Computed values

Calculations on the Bi_{Sn} defect (site 2 of 4) in SnGe2 (Pmm2) (1 out of 8) with r²SCAN yield a density of states within about 0.4 eV of the Fermi level of 0.191 states/eV per atom.
With MS-PBEl, we obtain for Ba2Sr2Pd2Au (R3m) a density of states within about 0.4 eV of the Fermi level of 0.614 states/eV per atom.
Calculations on PtBiSe (P213) with vdW-DF-cx yield a density of states within about 0.4 eV of the Fermi level of 0.435 states/eV per atom.
With r²SCAN, we obtain for Zr3GaSe (Cmcm) a density of states within about 0.4 eV of the Fermi level of 0.629 states/eV per atom, a shear modulus (Hill average) of 39.52 GPa, a Young's modulus (Hill average) of 106.3 GPa, a Poisson's ratio (Hill average) of 0.344, a longitudinal speed of sound in a polycrystal of 5.015 km/s and a transverse speed of sound in a polycrystal of 2.443 km/s.
Calculations on the neutral H_{i} defect in Mg3GaSn4 (Pmmm) (simulation box of 32 atoms) with r²SCAN yield a density of states within about 0.4 eV of the Fermi level of 0.394 states/eV per atom.
With GGA-PBEsol, we obtain for the neutral V_{Pd} defect (12-fold site) in Sr2Pd5P2 (P4/mmm) (simulation box of 36 atoms) a density of states within about 0.4 eV of the Fermi level of 0.389 states/eV per atom.
Calculations on the neutral Pt_{i} defect in La2Ir3PtSn4 (P-4m2) (simulation box of 30 atoms) with r2SCAN+D3(BJ)+SOC yield a density of states within about 0.4 eV of the Fermi level of 0.579 states/eV per atom.
With HSE, we obtain for a neutral B interstitial in Sc2GeSe (R-3m) (28-atom cell) a density of states within about 0.4 eV of the Fermi level of 0.170 states/eV per atom.